TaWSi4(211) slab (space group #123) / r2SCAN+rVV10 / surface energy per unit area 2.7 J m⁻²
calcite-type VBO3 / r2SCAN+U+rVV10 / K0 210 GPa